Calculated properties

Q: What does r²SCAN give for the point defect Pdᵢ in zircon (ZrSiO₄) (remark: this charge state isn't settled)?
A: The distance from the Pd atom to its nearest neighbour, O (charge +2) is 1.96 Å.

Task: estimate the DD-RSH-CAM result for the point defect Pd_Y in YAG (YAG) (remark: this charge state isn't settled).
Answer: distance from the Pd atom to its nearest neighbour, O (charge +3) 1.90 Å and displacement of the Pd atom from the lattice site (charge +3) 0.57 Å